melt-quenched amorphous InGaZnO4 (quench rate 270 K/ps), O atom (bonded to 1 In and 2 Ga; 3.01 Å from the defect) at interstitial H (charge -1; as a hydroxyl; nearest metals Ga at 2.2 Å, Ga at 2.3 Å, Ga at 2.6 Å, Zn at 2.7 Å and Ga at 2.8 Å); HSE06 on r²SCAN geometries (remark: such values missed their lab check; a learned potential made the glass; metals trap two of the electrons, and in HSE06 such forms are almost never as stable as charge +1; includes a lasting rearrangement of the glass); quadrupole coupling C_Q of ¹⁷O 5.88 MHz